Computed values

Crystal, Space group, System, Functional, Result
Ge₂Si₃C₃Sn₂, P3m1, "P-on-Sn substitution (P_Sn) (3-fold site), site fraction 1/6", DFT (r2SCAN), lattice constant a 3.576 Å; lattice constant c 14.74 Å; mean distance from the doped site to its 3 nearest neighbours 1.861 Å; change in volume per atom -2.713 %
Zr₄ZnGeC₂, P6̄m2, -, DFT (PBE), lattice constant a 3.325 Å; lattice constant c 14.07 Å